Computed values

[r2SCAN] NbAl3 in I4/mmm, D022 structure, in shear on (001) along [110], other stresses relaxed (remark: past the first instability in r2SCAN): shortest Nb–Al bond length at peak stress among bonds present in the unstrained crystal = 2.71 Å, d_max(Nb–Al) at peak stress over pairs that are neighbors at zero strain = 3.24 Å, d_min(Al–Al) at peak stress (neighbor pairs of the unstrained lattice) = 2.64 Å, largest separation of initially neighboring aluminum atoms at the highest stress reached = 3.21 Å